First-principles data

Formula	Space group	Method	Result	observed
La2Ag3Zn	Pmm2	r2SCAN	states at the Fermi level per eV per atom of its element (La 5d) 1.19; states at the Fermi level per eV per atom of its element (La 4f) 0.14; states at the Fermi level per eV per atom of its element (Ag 4d) 0.038; states at the Fermi level per eV per atom of its element (Zn 3d) 0.008	-
ScRhIn2	I4/mmm	r2SCAN	interband ε2 (3 eV) 14; interband ε2 (5 eV) 7.4	-
MnP-type PdSi	Pnma	r2SCAN	calculated band gap 0.00 eV	band gap 0 eV (B31, a metal, no gap)
Rb2BaHgF8	P2/m	r2SCAN	volume 19.0 Å³/atom	-
CrNiIr2	I4/mmm	r2SCAN	states at the Fermi level per eV per atom of its element (Cr 3d) 0.88; states at the Fermi level per eV per atom of its element (Ni 3d) 0.90; states at the Fermi level per eV per atom of its element (Ir 5d) 0.78	-
V3SIBr6	Cm	r2SCAN+U+rVV10	volume 26.7 Å³/atom	-
Mg4HfZn5	P4/mmm	r2SCAN	plasma frequency 5.45 eV; rms Fermi velocity 8.14 ×10⁵ m/s; resistivity times mean free path 14.4 ×10⁻¹⁶ Ω m²; lowest plasma frequency 4.40 eV; highest plasma frequency 5.91 eV; resistivity times mean free path along best axis 12.8 ×10⁻¹⁶ Ω m²	-
ordered ScSb0.8As0.2	I4/mmm	r2SCAN	shear modulus 43.3 GPa; Young's modulus 108 GPa; Poisson ratio 0.25; density 5.34 g/cm³; hydrostatic bulk modulus 72.8 GPa; universal anisotropy index 0.80	-
olivine-type sodium lutetium germanate	-	r2SCAN	calculated least direct gap 4.25 eV	-
InSn4Te5	R-3m	r2SCAN+rVV10	volume 31.2 Å³/atom	-
La2CuMnO6	C2/m	HSE06	calculated band gap 2.62 eV	-
WRh2Pt	I4/mmm	r2SCAN	interband ε2 (0.5 eV) 111; interband ε2 (0.75 eV) 54; interband ε2 (1 eV) 45; interband ε2 (1.25 eV) 35; interband ε2 (1.5 eV) 35; interband ε2 (2 eV) 40	-